When KIrS2 (space group P-3m1) is calculated with r²SCAN, the electron effective mass is 0.45 m₀.

We ran r²SCAN on FeSeS (space group P213) and found that its electron effective mass is 0.38 m₀.